Calculated properties

formula & symmetry & system & method & remark & result \\
\hline
gaseous SiCl2(thf) & - & name: dichloro(tetrahydrofuran)silicon & ωB97X-D3(BJ) & - & charge on the Si atom from Hirshfeld population analysis (HPA) 0.12 e; lowest net atomic charge on Cl from Hirshfeld population analysis -0.22 e; Hirshfeld charge of the most positive chlorine atom -0.20 e; Hirshfeld charge on the tetrahydrofuran ligand 0.31 e \\
one added water molecule (whole or as two hydroxyls) in amorphous In-Zn oxide (In:Zn = 2:1) & - & at a site beside a void where it rests at charge 0 as two hydroxyls, with O bonded to Zn at 2.00 Å, In at 2.17 Å, In at 2.56 Å, and O bonded to Zn at 1.93 Å, Zn at 1.98 Å, In at 2.55 Å & HISS & a learned potential made the glass; not checked against measurements, and a related check on crystals missed; one site in one model & dissociation energy ΔE$_{diss}$ (intact molecule → two hydroxyls) -0.67 eV \\
am-InGaZnO$_4$ with a surface OH concentration of 6.9 per nm² & - & surface O atom (bonded to H and Ga, and to W of the adsorbate; donating an H bond to O; 1.4 Å below the adsorbate-free surface's top heavy atom) beside the adsorbed product of the step O-H* + WF6 → O-WF5* + HF, adsorption density 0.86 nm⁻² & PBEsol ΔSCF on r²SCAN+rVV10 geometries & its lab check passed, but had no case like this; one small patch, and a learned potential made the glass; the surface is metastable, as it has a lower form; the product may have lower forms & O 1s core-electron binding energy (CEBE) from the adsorbate-free substrate's vacuum level on a scale anchored to one measured line 537.04 eV; E$_B$(O 1s) − E$_B$(substrate O 1s) 2.39 eV \\
bond scission of adsorbed RhO(CH$_2$CHCHCH$_2$) that gives Rh(CH$_2$CHCHCH$_2$)* and O* on rhodium (111) & - & - & RPBE//rev-vdW-DF2 & this method puts whole depositions too far uphill & reaction energy for separately adsorbed reactants and products -0.25 eV \\
dicobalt hexacarbonyl tert-butylacetylene adsorbed on β-Si3N4(0001) with 6.0 NH2 and 6.0 NH per nm² & - & not dissociated, surface concentration 0.67E14 cm-2 & RPBE-D3//r²SCAN+rVV10 & not checked against measurements & adsorption energy (negative if bound) -0.90 eV \\
an adlayer of MeCp on Sc/Si-terminated ScSi(010) (axes c < a < b) & - & 1.16 nm² cell & rev-vdW-DF2 & not checked against measurements & mean energy of formation per adsorbate from CH$_4$(g) and H$_2$(g) at 0.9 per nm² 4.27 eV; mean energy of formation per adsorbate from CH$_4$(g) and H$_2$(g) at 1.7 per nm² 4.24 eV; mean energy of formation per adsorbate from CH$_4$(g) and H$_2$(g) at 2.6 per nm² 4.51 eV; mean energy of formation per adsorbate from CH$_4$(g) and H$_2$(g) at 3.4 per nm² 4.87 eV; mean energy of formation per adsorbate from CH$_4$(g) and H$_2$(g) at 4.3 per nm² 5.29 eV \\
hydroxylated monoclinic HfO2(-111), with 2.3 terminal OH and 2.3 bridging OH per nm² & - & F atom (in CHF; bonded to C) of reacted CF2 (split into CHF (with H from the slab, on O) and F (on Hf)), coverage 0.76 per nm² & r²SCAN ΔSCF on r²SCAN+rVV10 geometries & its lab check passed, but had no case like this; other products may be lower; less sure, as electrons probably drifted into a level that the hole pulls down & F 1s core-electron binding energy (CEBE) from the adsorbate-free substrate's vacuum level on a scale anchored to one measured line 693.67 eV \\
La-substituted wurtzite AlN (8.33% cation-site substitution) & - & (0001) thin film, in-plane biaxial strain 0%, one Al$_{44}$La$_4$N$_{48}$ quasirandom supercell, homogeneous ferroelectric switching along the path through the planar h-BN-like configuration & r²SCAN & the same calculation in r2SCAN+rVV10 missed its lab check; real films switch at far lower fields & homogeneous-switching coercive field from the path's steepest slope, forward 37.7 MV/cm; homogeneous-switching coercive field from the path's steepest slope, backward 37.1 MV/cm \\
amorphous ternary oxide containing gallium and zinc in a mole ratio of 2 to 1 & - & Ga atom (bonded to 4 O at 1.82 to 1.89 Å), quenched structure 2, no defects & r²SCAN with semicore states & such values missed their lab check; a learned potential made the glass & ⁷¹Ga quadrupole coupling C_Q (eQV_zz/h) 20.9 MHz \\
α-cristobalite SiO2(101) with 4.9 Si-H per nm² & - & etch step (*O)3SiH + HF(g) → (*O)3SiF + H2(g) (HF replacing H), 1.63 nm² cell & r²SCAN+rVV10 & - & zero-point energy correction to the barrier relative to the adsorbed reactant -0.09 eV; zero-point vibrational energy (ZPVE) contribution to the transition state energy relative to isolated reactants -0.02 eV; zero-point energy term in the adsorption energy of the pre-reaction complex 0.07 eV; vibrational zero-point energy of the separated products relative to that of the separated reactants -0.14 eV \\
CHC adsorbed on Al/Rh-terminated RhAl(110) & - & 1.01 nm² of surface per periodic cell & r²SCAN+rVV10//rev-vdW-DF2 & not checked against measurements & mean energy of formation per adsorbate from CH$_4$(g) and H$_2$(g) at 1.0 per nm² 3.29 eV; mean energy of formation per adsorbate from CH$_4$(g) and H$_2$(g) at 2.0 per nm² 3.30 eV; mean energy of formation per adsorbate from CH$_4$(g) and H$_2$(g) at 4.0 per nm² 3.25 eV; mean energy of formation per adsorbate from CH$_4$(g) and H$_2$(g) at 4.9 per nm² 3.47 eV; mean energy of formation per adsorbate from CH$_4$(g) and H$_2$(g) at 5.9 per nm² 3.65 eV; mean energy of formation per adsorbate from CH$_4$(g) and H$_2$(g) at 7.9 per nm² 4.13 eV \\
pair of neutral Na and Cs atoms in vacuum & - & lowest state found, classical two-body scattering using the repulsive portion of V(R), COM collision energy & scalar-relativistic r²SCAN & not checked against measurements; the basis may hold a barely bound electron too tightly & elastic momentum-transfer cross section Q$_m$ at 3000 eV 0.528 Å² \\
gas-phase dissociative ionization e⁻ + InCl2(NEtMe) → InCl2 + NEtMe⁺ (rearranged) + 2 e⁻ & - & - & PBE0-D3(BJ)//ωB97X-D3(BJ) & not checked against measurements & E$_{th}$ (thermochemical, 0 K) 7.48 eV \\
thermal ALD of iridium films on Ir(211) from Ir(CH$_2$CHCH$_2$)(CO)$_3$, with N$_2$H$_4$ as the second reactant & - & doses: 10 Pa for 2 s then 100 Pa for 10 s, with 5 s purges & a mean-field microkinetic model on RPBE//rev-vdW-DF2 (worse than guessing on published processes) & this model missed its lab check; every site acts as a step edge in the model; the precursor already loosens a ligand as it lands; the model has no sink for the precursor's carbon, so any that stays limits growth; near this end, growth that counts as self-limited may still rise with the dose; near this end, the cycles swing, perhaps falsely, and their mean is taken & ALD window lower temperature limit, 50–400 °C scan 250 °C \\
bare Ge(100) slab with buckled Ge–Ge dimers in p(2×2) periodicity & - & GeH4 adsorbed, cell footprint 1.28 nm² & r²SCAN+rVV10 & - & d$_{min}$(H_molecule–Ge_surface) 1.95 Å; maximum Ge-H bond elongation upon adsorption 5 % \\
tetragonal O$_3$SrTi & I4/mcm, No. 140 & v$_{O}$-v$_{Sr}$, charge +1, spin 1/2, on the O site with 4 Sr and 2 Ti at a mean 2.49 Å, about C1 symmetry, nucleus: O with 2 Ti at 1.87 to 1.94 Å and 3 Sr at 2.77 to 2.84 Å, 2.68 Å from the atom with the most spin & HSE06 & this charge is never the stable one; some of the distortion may be the host's own & oxygen-17 hyperfine interaction tensor eigenvalue closest to zero 0.37 MHz; ¹⁷O A-tensor eigenvalue of intermediate magnitude 1.10 MHz; oxygen-17 hyperfine interaction tensor eigenvalue farthest from zero -6.31 MHz; A$_{iso}$^core(¹⁷O) 1.75 MHz \\